DFT results

compound  case  method  computed lowest direct bandgap [eV]
LiCuBr<sub>2</sub>  nanosheet, uniaxially strained in-plane by +1%, normal to a shortest lattice vector  DFT (PBE)  2.296